Computed values

bare TiN(100) slab, reaction RuCpEt(CO)2 → Ru(C5H5)(CO)2* + Et* (RuCpEt(CO)2 = dicarbonyl(cyclopentadienyl)(ethyl)ruthenium) at a full inhibitor layer of aniline (bound by aniline → C6H6N* + ½ H2; 4.5 per nm²), less one molecule per cell,, 1.78 nm² cell by rev-vdW-DF2//r2SCAN+rVV10 (remark: not checked against measurements) => transition-state energy referenced to the reactants at infinite separation 0.83 eV, barrier height measured from the adsorbed state 1.40 eV, ΔE$_{TS}$ = E$_{TS}$(with inhibitor) − E$_{TS}$(without inhibitor), best site on each surface 0.88 eV, ΔE, separated reactants → adsorbed products 0.49 eV
clean copper (111) surface, reaction Ta(NtBu)(NMe2)3 → C10H26N4Ta* + H* (by C-H scission; Ta(NtBu)(NMe2)3 = (tert-butylimido)tris(dimethylamido)tantalum) at a full inhibitor layer of aniline (bound by aniline → C6H6N* + ½ H2; 5.4 per nm²), less one molecule per cell,, 1.48 nm² cell by r2SCAN+rVV10 (remark: not checked against measurements) => transition-state energy referenced to the reactants at infinite separation 1.17 eV, barrier height measured from the adsorbed state 1.87 eV, ΔE$_{TS}$ = E$_{TS}$(with inhibitor) − E$_{TS}$(without inhibitor), best site on each surface 2.18 eV
clean ruthenium (0001) surface, reaction HfCp(NMe2)3 → C11H22HfN3* + H* (by C-H scission; HfCp(NMe2)3 = (cyclopentadienyl)tris(dimethylamido)hafnium) at a full inhibitor layer of butyltrihydroxysilane (bound by Si(nBu)(OH)3 → SiC4H11O3* + ½ H2; 5.1 per nm²), less one molecule per cell,, 1.57 nm² cell by r2SCAN+rVV10 (remark: not checked against measurements; a higher saddle may lie on the way; an unconfirmed saddle; the reference layer relaxed to a lower form) => transition-state energy referenced to the reactants at infinite separation 1.86 eV, barrier height measured from the adsorbed state 2.59 eV, ΔE$_{TS}$ = E$_{TS}$(with inhibitor) − E$_{TS}$(without inhibitor), best site on each surface 4.91 eV
amorphous SiO2 with 4.1 OH per nm², reaction O-H* + Si(NCO)4 → O-Si(NCO)3* + HNCO at a full inhibitor layer of (dimethylamino)trimethylsilane (bound by SiMe3(NMe2) + H* → SiC3H9* + C2H7N; 2.8 per nm²), less one molecule per cell,, 1.45 nm² cell by HSE06-D3(BJ)//r2SCAN+rVV10 (remark: not checked against measurements; one patch of a glass that a learned potential made; the slab has a lower form) => transition-state energy referenced to the reactants at infinite separation 0.77 eV, barrier height measured from the adsorbed state 1.69 eV, ΔE$_{TS}$ = E$_{TS}$(with inhibitor) − E$_{TS}$(without inhibitor), best site on each surface 0.53 eV, ΔE, separated reactants → adsorbed products -0.86 eV, ΔE$_r$ for non-interacting reactants going to non-interacting products -0.43 eV
bare W(110), reaction Ru(EtCp)2 → Ru(EtCp)* + EtCp* (Ru(EtCp)2 = bis(ethylcyclopentadienyl)ruthenium) at a full inhibitor layer of aniline (bound by aniline → C6H6N* + ½ H2; 2.7 per nm²), 1.48 nm² cell by rev-vdW-DF2//r2SCAN+rVV10 (remark: not checked against measurements; a structure isn't fully relaxed; from a constrained structure, not a true saddle) => transition-state energy referenced to the reactants at infinite separation 4.18 eV, barrier height measured from the adsorbed state 5.05 eV, ΔE$_{TS}$ = E$_{TS}$(with inhibitor) − E$_{TS}$(without inhibitor), best site on each surface 7.06 eV
clean cobalt (0001) surface, reaction [C4H7O]* + Ru(tmm)(CO)3 → [C4H7O]Ru(tmm)(CO)2* + CO (Ru(tmm)(CO)3 = tricarbonyl(trimethylenemethane)ruthenium) at a full inhibitor layer of butanal (bound by butanal → C4H7O* + ½ H2; 6.1 per nm²), less one molecule per cell,, 1.47 nm² cell by optB88-vdW//r2SCAN+rVV10 (remark: not checked against measurements; a structure isn't fully relaxed; from a constrained structure, not a true saddle; the reference layer relaxed to a lower form) => transition-state energy referenced to the reactants at infinite separation 3.43 eV, barrier height measured from the adsorbed state 3.93 eV
amorphous HfO$_2$ with 6.7×10¹⁴ OH/cm², reaction Hf(NMe2)4 → HfC8H24N4(H)* (in which the surface's O-H bond parts, with what it took from the surface in brackets; Hf(NMe2)4 = tetrakis(dimethylamido)hafnium) at a full inhibitor layer of isopropanol (bound by iPrOH + OH* → C3H7O* + H2O; 5.0 per nm²), less one molecule per cell,, 1.19 nm² cell by ωB97M-V//r2SCAN+rVV10 (remark: not checked against measurements; one patch of a glass that a learned potential made) => transition-state energy referenced to the reactants at infinite separation 0.23 eV, barrier height measured from the adsorbed state 1.04 eV, ΔE, separated reactants → adsorbed products 0.06 eV
clean molybdenum (110) surface, reaction MoO2Cl2 → MoOCl2* + O* at a full inhibitor layer of CF3C2H4SH (bound by CF3C2H4SH → C3H4SF3* + ½ H2; 5.9 per nm²), 1.54 nm² cell by optB88-vdW//r2SCAN+rVV10 (remark: not checked against measurements; the top may be a constrained point on the way into the layer) => transition-state energy referenced to the reactants at infinite separation 3.72 eV, ΔE$_{TS}$ = E$_{TS}$(with inhibitor) − E$_{TS}$(without inhibitor), best site on each surface 8.35 eV
clean NiSi(010) (Pnma setting, b the shortest axis), reaction Ru(dmbd)(CO)3 → C9H9O3Ru* + H* (by C-H scission; Ru(dmbd)(CO)3 = tricarbonyl(2,3-dimethylbutadiene)ruthenium), 1.13 nm² cell by optB88-vdW//r2SCAN+rVV10 (remark: r2SCAN+rVV10 missed its lab check on barriers; a lower path may exist; the slab has a lower form) => transition-state energy referenced to the reactants at infinite separation -0.49 eV
dimerized Si(100)-(2×1) slab bearing one OH per dimer along one side of the row and one H per dimer along the other, reaction O-[C3H9Si]* + HfCl4 → O-HfCl3* + [C3H9Si]Cl at a full inhibitor layer of (dimethylamino)trimethylsilane (bound by SiMe3(NMe2) + H* → SiC3H9* + C2H7N; 3.4 per nm²), 1.18 nm² cell by optB88-vdW//r2SCAN+rVV10 (remark: not checked against measurements; from a constrained structure, not a true saddle) => transition-state energy referenced to the reactants at infinite separation 3.04 eV, barrier height measured from the adsorbed state 3.47 eV
Al$_2$O$_3$ (amorphous, 7.2 surface F per nm²), reaction F* + MoCl5 → Cl* + MoFCl4 at a full inhibitor layer of aniline (bound by aniline → aniline*; 0.9 per nm²), 1.11 nm² cell by HSE06-D3(BJ)//r2SCAN+rVV10 (remark: not checked against measurements; from a constrained structure, not a true saddle; one patch of a glass that a learned potential made; the products lie above the transition state; the slab has a lower form) => transition-state energy referenced to the reactants at infinite separation -0.46 eV, ΔE$_{TS}$ = E$_{TS}$(with inhibitor) − E$_{TS}$(without inhibitor), best site on each surface 0.17 eV
W native oxide, modeled as a-WO$_3$ with 4.1 OH/nm², reaction O-H* + MoO2Cl2 → O-MoO2Cl* + HCl at a full inhibitor layer of trimethoxy(propyl)silane (bound by Si(nPr)(OMe)3 + H* → SiC5H13O2* + CH4O; 2.0 per nm²), less one molecule per cell,, 1.46 nm² cell by ωB97M-V//r2SCAN+rVV10 (remark: not checked against measurements; from a constrained structure, not a true saddle; one patch of a glass that a learned potential made) => transition-state energy referenced to the reactants at infinite separation -0.14 eV, barrier height measured from the adsorbed state 0.51 eV, ΔE$_{TS}$ = E$_{TS}$(with inhibitor) − E$_{TS}$(without inhibitor), best site on each surface 0.07 eV
hydroxylated hexagonal La2O3(0001), with 10.0 OH per nm², reaction [C4H9S]* + MoCl5 → Cl* + [C4H9S]MoCl4 at a full inhibitor layer of butanethiol (bound by BuSH + OH* → C4H9S* + H2O; 5.8 per nm²), 1.20 nm² cell by rev-vdW-DF2//r2SCAN+rVV10 (remark: not checked against measurements; a higher saddle may lie on the way; an unconfirmed saddle; the slab has a lower form; the surface has many forms, and lower ones may exist) => transition-state energy referenced to the reactants at infinite separation 2.92 eV, barrier height measured from the adsorbed state 3.39 eV
clean rhodium (111) surface, reaction [C6H6N]* + Ru(tmm)(CO)3 → [C6H6N]Ru(tmm)(CO)2* + CO (Ru(tmm)(CO)3 = tricarbonyl(trimethylenemethane)ruthenium) at a full inhibitor layer of aniline (bound by aniline → C6H6N* + ½ H2; 3.0 per nm²), 0.99 nm² cell by rev-vdW-DF2//r2SCAN+rVV10 (remark: not checked against measurements; an unconfirmed saddle; its electronic state is in doubt; r2SCAN+rVV10's magnetism here may be an artefact) => transition-state energy referenced to the reactants at infinite separation 1.34 eV, barrier height measured from the adsorbed state 1.99 eV
disordered RuO2 layer on Ru(0001), with 3.8 OH per nm² (a model of ruthenium's native oxide), reaction [C4H9S]* + Hf(NMe2)4 → NMe2* + [C4H9S]Hf(NMe2)3 (Hf(NMe2)4 = tetrakis(dimethylamido)hafnium) at a full inhibitor layer of butanethiol (bound by BuSH + OH* → C4H9S* + H2O; 3.8 per nm²), less one molecule per cell,, 1.57 nm² cell by rev-vdW-DF2//r2SCAN+rVV10 (remark: not checked against measurements; from a constrained structure, not a true saddle; its electronic state is in doubt; one patch of a glass that a learned potential made; the reference layer relaxed to a lower form; the true top may be higher) => transition-state energy referenced to the reactants at infinite separation -0.69 eV
bare NiAl(110), reaction MoF6 → MoF5* + F*, 0.92 nm² cell by optB88-vdW//r2SCAN+rVV10 (remark: r2SCAN+rVV10 missed its lab check on barriers; a higher saddle may lie on the way; a lower path may exist; other bonds change too) => transition-state energy referenced to the reactants at infinite separation -2.82 eV
amorphous MoO3 with 4.1 OH per nm² (a model of molybdenum's native oxide), carrying the product of Ru(cymene)(chd) → Ru(cymene)* + chd, reaction Ru(cymene)* + H2 → Ru(H2)* + cymene, 1.46 nm² cell by optB88-vdW//r2SCAN+rVV10 (remark: not checked against measurements; a lower path may exist; from a constrained structure, not a true saddle; one patch of a glass that a learned potential made; the precursor's own reaction is doubtful) => transition-state energy referenced to the reactants at infinite separation 0.88 eV
OH-covered wurtzite CoO(0001) (5.7 bridging OH/nm²) as a model for the native oxide on Co, reaction O-H* + Mo(C6H6)2 → O-Mo(C6H6)(C6H6·H)*, 1.40 nm² cell by optB88-vdW//r2SCAN+rVV10 (remark: r2SCAN+rVV10 missed its lab check on barriers; a lower path may exist; a structure isn't fully relaxed; this method nearly closes the oxide's gap) => transition-state energy referenced to the reactants at infinite separation 0.69 eV
amorphous Si$_3$N$_4$, surface groups: 4.3 NH$_2$/nm² + 4.3 NH/nm², reaction N-H* + Ru(EtCp)2 → N-Ru(EtCp)* + EtCpH (Ru(EtCp)2 = bis(ethylcyclopentadienyl)ruthenium) at a full inhibitor layer of phenol (bound by phenol → C6H5O* + H*; 1.7 per nm²), 1.16 nm² cell by optB88-vdW//r2SCAN+rVV10 (remark: not checked against measurements; its edge-sharing tetrahedra may be unusually reactive; one patch of a glass that a learned potential made; the slab has a lower form) => transition-state energy referenced to the reactants at infinite separation 1.30 eV, barrier height measured from the adsorbed state 2.62 eV, ΔE$_{TS}$ = E$_{TS}$(with inhibitor) − E$_{TS}$(without inhibitor), best site on each surface 0.01 eV, ΔE, separated reactants → adsorbed products 0.49 eV, ΔE$_r$ for non-interacting reactants going to non-interacting products 1.55 eV
AlN(0001), with NH2 on three in four of the top Al atoms and NH3 on the rest, carrying the product of N-H* + Ru(cymene)(chd) → N-Ru(cymene)(chd·H)*, reaction Ru(cymene)(chd·H)* + H2 → Ru(chd·H)(H2)* + cymene (with the co-reactant's H-H bond parted), 1.00 nm² cell by rev-vdW-DF2//r2SCAN+rVV10 (remark: not checked against measurements; a lower path may exist; crowded by its periodic images; the ligand could probably leave far faster unaided; the polar slab has an unscreened field; the precursor's own reaction is doubtful; the reference surface relaxed to a lower form) => transition-state energy referenced to the reactants at infinite separation 0.10 eV
bare WC(0001) with W termination, reaction Ru(tmm)(CO)3 → Ru(tmm)(CO)2* + CO* (Ru(tmm)(CO)3 = tricarbonyl(trimethylenemethane)ruthenium), 0.88 nm² cell by optB88-vdW//r2SCAN+rVV10 (remark: r2SCAN+rVV10 missed its lab check on barriers; a lower path may exist) => transition-state energy referenced to the reactants at infinite separation -5.23 eV
hydroxylated wurtzite ZnO(0001) (5.6 bridging OH/nm²), reaction Hf(NEtMe)4 → Hf(NEtMe)3* + NEtMe* (with further changes of bonds; Hf(NEtMe)4 = tetrakis(ethylmethylamido)hafnium), 1.08 nm² cell by r2SCAN+rVV10 (remark: this method missed its lab check on barriers; crowded by its periodic images; the polar slab has an unscreened field) => transition-state energy referenced to the reactants at infinite separation -2.70 eV
clean tantalum (110) surface, reaction RuO4 → Ru* + O* + O* + O* + O* (in which further bonds part too), 1.23 nm² cell by r2SCAN+rVV10 (remark: this method missed its lab check on barriers; a higher saddle may lie on the way; a structure isn't fully relaxed; other bonds change too) => transition-state energy referenced to the reactants at infinite separation -14.48 eV, largest E$_a$ from a path minimum 0.01 eV